According to rVV10, In3Se4 [R-3m] (at 1 GPa) has a cell volume per atom of 26 Å^3/atom.

According to GGA-PBEsol, Ge6Se5Te [C2/m] (ε_biax = -3% in the (010) plane) has a cell volume per atom of 21 Å^3/atom.